Calculated properties

According to DFT (PBEsol), LiCdPS4 (space group I-4) has a mean atomic volume of 23 Å^3/atom.
According to DFT (PBE), GaAl2P2As (space group I-4m2) has a mean atomic volume of 22 Å^3/atom.